DFT results

compound, symmetry, case, functional, remark, result
Ta2RuAl3, No. 166, -, LDA, -, atomic volume 14.8 A^3/atom
NaGaBr3, No. 12, -, HSE06, -, computed band gap 4.28 eV
Ir3Zn, No. 65, -, HSE12, without LO-TO splitting, highest-frequency Γ mode without LO–TO splitting 220 cm⁻¹
TiPtGe, P-6m2, -, OFR2, -, DOS within ~0.2 eV of E_F 0.444 states/eV per atom; avg. Fermi velocity v_F 2.989 10⁵ m/s
In4AsN3, Pm-3m, -, HSE06, -, atomic volume 15.2 A^3/atom
VMoIrRh, No. 47, -, PBEsol, -, bulk modulus 299 GPa
Ba3SnS4, No. 25, under an applied pressure of 4 GPa, PBEsol, -, atomic volume 26.6 A^3/atom
MgPb2Sn2Te5, No. 44, -, M06-SX, -, computed E_g^dir 1.005 eV